DFT-r2SCAN run on IrO2 (P42/mnm), I migration by the interstitial mechanism, at the highest saddle for diffusion in three dimensions, I next to 5 O and 2 Ir finished: ħω of I (softer of two modes perpendicular to the path, fixed host) = 16 meV, upper local-mode energy ħω_⊥ of iodine transverse to the path (frozen host) = 25 meV